DFT results

Within DFT-r2SCAN, a neutral vacancy on the As sublattice (site 6 of 6) in As6 Ga5 In2 Sb1 [Imm2] (supercell of 28 atoms) (remark: doubtful) is found to have a total spin magnetic moment of the cell of 0.406 Bohr magnetons and a largest single-site spin moment (m_max) of 0.045 Bohr magnetons.

Within DFT-r2SCAN, substitutional Se on the Cl site in Cl1 F6 K1 [R3̄] (1 of 4 replaced) is found to have a total spin magnetic moment of the cell of 0.998 Bohr magnetons and a largest single-site spin moment (m_max) of 0.197 Bohr magnetons.

W substituting for Si in Mg2SiO4 [Cmc21] (1 in 10) was studied in r²SCAN+D3(BJ) (remark: doubtful: the run may have ended in a false, metastable or unconverged electronic or spin state), where its total spin magnetic moment of the cell equals 2 Bohr magnetons and its largest single-site spin moment (m_max) equals 0.950 Bohr magnetons.

P substituting for O (4-fold site) in ZnGeO3 [Pnma] (1 in 24) was studied in OFR2, where its total spin magnetic moment of the cell equals 0.999 Bohr magnetons and its largest single-site spin moment (m_max) equals 0.287 Bohr magnetons.

Substitutional Re on the In site in delafossite copper indium oxide [R3̄m] (1 of 7 replaced) was studied in PBEsol+SOC (remark: doubtful: the moment doesn't fit the electron count, so bands are partly filled on this k-mesh), where its total spin magnetic moment of the cell equals 2.598 Bohr magnetons, its largest single-site spin moment (m_max) equals 2.062 Bohr magnetons and its largest magnitude of the atomic orbital moment μL equals 0.066 Bohr magnetons.

A neutral N interstitial in Mg₃HfTi₂N₆ (magnesium hafnium titanium nitride) [C2/m] (supercell of 48 atoms) was studied in DFT-PBEsol, where its total spin magnetic moment of the cell equals 1 Bohr magnetons and its largest single-site spin moment (m_max) equals 0.217 Bohr magnetons.

Neutral Li on the Cd site in hexagonal lithium cadmium borate (supercell of 36 atoms) was studied in TASK, where its total spin magnetic moment of the cell equals 0.924 Bohr magnetons and its largest single-site spin moment (m_max) equals 0.085 Bohr magnetons.

Within DFT-r2SCAN, a neutral vacancy on the O sublattice (site 1 of 2) in NiCr₂TiO₆ (nickel chromium titanium oxide) [R3] (supercell of 40 atoms) is found to have a total spin magnetic moment of the cell of 16 Bohr magnetons and a largest single-site spin moment (m_max) of 2.682 Bohr magnetons.

A neutral S vacancy in H2ZnSO5 [C2/c] (36-atom cell) was studied in DFT-r2SCAN, where its total spin magnetic moment of the cell equals 6 Bohr magnetons and its largest single-site spin moment (m_max) equals 1.475 Bohr magnetons.

A neutral In vacancy (site 1 of 2) in CdIn2S2Se2 [C2] (35-atom cell) was studied in DFT-PBEsol, where its total spin magnetic moment of the cell equals 1 Bohr magnetons and its largest single-site spin moment (m_max) equals 0.134 Bohr magnetons.

A neutral vacancy on the F sublattice in CsHgBiF₆ (cesium mercury bismuth fluoride) [P312] (supercell of 27 atoms) was studied in DFT-PBEsol, where its total spin magnetic moment of the cell equals 1 Bohr magnetons.

Substitutional Sn on the Mn site in B2 NiMn (1 of 16 replaced) was studied in DFT (LDA) (remark: doubtful), where its total spin magnetic moment of the cell equals 66.15 Bohr magnetons.

Substitutional Co on the Zn site in anti-bixbyite trizinc dinitride (1 of 24 replaced) was studied in DFT (LDA), where its total spin magnetic moment of the cell equals 3.074 Bohr magnetons and its largest single-site spin moment (m_max) equals 2.266 Bohr magnetons.

Sr substituting for Rb in Rb2NaCrF6 [Fm-3m] (1 in 6) was studied in DFT-PBEsol, where its total spin magnetic moment of the cell equals 10 Bohr magnetons and its largest single-site spin moment (m_max) equals 2.858 Bohr magnetons.

Within BEEF-vdW, Ge substituting for Si in Cu2FeSiS4 [Pmn21] (1 in 4) is found to have a total spin magnetic moment of the cell of 16 Bohr magnetons and a largest single-site spin moment (m_max) of 3.193 Bohr magnetons.

Substitutional Cr on the Mn site in Tl₂MnSnCl₆ (thallium manganese tin chloride) [R3̄] (1 of 4 replaced) was studied in DFT-PBEsol (remark: not the ground state), where its total spin magnetic moment of the cell equals 19 Bohr magnetons and its largest single-site spin moment (m_max) equals 4.366 Bohr magnetons.

Within r²SCAN+rVV10, Ni substituting for Ta in M-type LuTaO4 [C2/c] (1 in 4) is found to have a total spin magnetic moment of the cell of 1 Bohr magnetons and a largest single-site spin moment (m_max) of 0.273 Bohr magnetons.

Within DFT (LDA), a neutral vacancy on the Mg sublattice (site 2 of 2) in MgZnO₂ (magnesium zinc oxide) [C222] (supercell of 24 atoms) is found to have a total spin magnetic moment of the cell of 2 Bohr magnetons and a largest single-site spin moment (m_max) of 0.479 Bohr magnetons.

Within DFT-PBEsol, a neutral vacancy on the La sublattice in Ba2 La2 Ni1 O12 Te2 [R3̄] (supercell of 38 atoms) (remark: doubtful: the moment doesn't fit the electron count, so bands are partly filled on this k-mesh) is found to have a total spin magnetic moment of the cell of 5.705 Bohr magnetons and a largest single-site spin moment (m_max) of 1.827 Bohr magnetons.

A neutral vacancy on the F sublattice in CsAgZrF₆ (cesium silver zirconium fluoride) [P312] (supercell of 54 atoms) was studied in DFT (LDA), where its total spin magnetic moment of the cell equals 1 Bohr magnetons and its largest single-site spin moment (m_max) equals 0.522 Bohr magnetons.

Within DFT-r2SCAN, a neutral vacancy on the Nb sublattice in Ge2 La1 Nb1 O8 [I4̄] (supercell of 60 atoms) is found to have a total spin magnetic moment of the cell of 3 Bohr magnetons and a largest single-site spin moment (m_max) of 0.491 Bohr magnetons.

Substitutional Te on the Al site (site 3 of 3) in aluminium tetraoxycarbide (Al₄CO₄) [Cmc2₁] (1 of 24 replaced) was studied in DFT-PBEsol, where its total spin magnetic moment of the cell equals 1 Bohr magnetons and its largest single-site spin moment (m_max) equals 0.168 Bohr magnetons.

Within DFT-HSE06, Ga substituting for Zn (site 1 of 5) in CdZn5SSe5 [P3m1] (1 in 15) (remark: doubtful) is found to have a total spin magnetic moment of the cell of 0.500 Bohr magnetons and a largest single-site spin moment (m_max) of 0.154 Bohr magnetons.

A neutral Mg interstitial in Mg₆NiO₈ (magnesium nickel oxide) [Fm3̄m] (supercell of 30 atoms) was studied in DFT (LDA), where its total spin magnetic moment of the cell equals 2 Bohr magnetons and its largest single-site spin moment (m_max) equals 0.778 Bohr magnetons.